m-hafnium oxide, manganese-on-hafnium substitution (MnHf), total magnetic moment 5 μB for q = +2 and 4 μB for q = +1
functional: HISS
remark: the spin is unsure; the host also self-traps holes; such values missed their lab check
vertical valence-band-to-defect transition energy, initial charge +2: 2.05 eV

β-gallium oxide, gallium vacancy defect (VGa), Ga site with 4 O ligands, mean bond length 1.84 Å, net spin moment 3 μB when the charge is +2 and 2 μB when it is +1
functional: DD-r²SCAN
remark: the same atoms are lower as another defect; the spin is unsure; the host also self-traps holes; such values missed their lab check
vertical valence-band-to-defect transition energy, initial charge +2: 2.69 eV

InGaZnO4 (P2/m), Mg on Zn's site next to a vacancy of O, with its cations ordered, on the O site with 3 In + 1 Zn neighbours at a mean 2.12 Å, net spin 0 μB at charge +2 and 1 μB at charge +1
functional: DD-r²SCAN
remark: one charge is never the lowest (negative U); the pair isn't bound at some charges; such values missed their lab check
vertical optical ionization energy, electron to the conduction band, initial charge state +1: 1.99 eV
classical (Franck-Condon) emission energy for radiative hole capture at charge +1: 2.09 eV

m-zirconia, fluorine interstitial defect (F_i), N↑ − N↓ equivalent to 1 μB at q = 0 and 0 μB at q = -1, higher-lying local minimum at q = 0
functional: r2SCAN meta-GGA
remark: the host also self-traps holes; such energies were too low in their lab check
vertical valence-band-to-defect transition energy, initial charge 0: 2.05 eV

beta-silicon nitride, iron interstitial defect (Fe_i), N↑ − N↓ equivalent to 2 μB at q = 0 and 3 μB at q = -1, higher-lying local minimum at q = -1
functional: r2SCAN meta-GGA
remark: such energies were too low in their lab check
vertical optical ionization energy, electron to the conduction band, initial charge state -1: 2.27 eV
classical (Franck-Condon) emission energy for radiative hole capture at charge -1: 2.72 eV

4H-SiC (P63mc), S on Si's site, on the quasi-cubic site of Si, net spin 0 μB at charge 0 and 1 μB at charge -1, in a metastable form at charge 0
functional: HISS
remark: such values missed their lab check
vertical optical ionization energy, electron to the conduction band, initial charge state -1: 0.96 eV
classical (Franck-Condon) emission energy for radiative hole capture at charge -1: 2.72 eV